DFT results

When MoO3 on Bi2Te2Se is calculated with r2SCAN+rVV10 (remark: unreliable, as it has next to no gap), the spacing is 2.953 Å.

We ran r2SCAN+rVV10 on Al (111) on top of LiCl (001) and found that its spacing is 3.53 Å.

We ran r2SCAN+rVV10 on ML SnS on an Y (0001) electrode (remark: the sheet didn't stay whole) and found that its spacing is 1.981 Å.

When TiN (001) on top of KCl (001) is calculated with r2SCAN+rVV10, the spacing is 3.07 Å.